Computed values

Formula  Space group  Method  Result
Li<sub>2</sub>NiNpO<sub>6</sub>  P1, #1  r2SCAN+U  V/N 10.5 A^3/atom
ClLiO<sub>4</sub>  Pnma, #62  r2SCAN + SOC  band gap E<sub>g</sub> including spin-orbit coupling (r2SCAN) 7.00 eV